When rhombohedral GeO₃V (No. 148) (temperature: 300) is calculated with Boltzmann equation in r2SCAN+U (remark: without scattering by spins), the average lattice thermal conductivity at room temperature (r2SCAN+U) is 23.4 W m⁻¹ K⁻¹, the κ_lat along the lowest-conductivity axis (T = 300 K, BTE, r²SCAN+U) is 22.31 W m⁻¹ K⁻¹ and the r2SCAN+U Boltzmann-transport phonon thermal conductivity anisotropy factor (highest/lowest direction) at room temperature is 1.07.